PBE0-D3(BJ)//ωB97X-D3(BJ) gives the gas-phase reaction Si(CH3)3(OCH3) + cyclo[NHSiH2NHSiH2] → Si(CH3)3(cyclo[NSiH2NHSiH2]) + CH3OH (second reactant: a molecular model of a silazane ring of two Si; surface modeled: silicon nitride) (remark: not checked against measurements; a structure keeps a stray imaginary mode) an activation enthalpy at 298 K relative to the separated reactants on the singlet surface of 133.5 kJ/mol.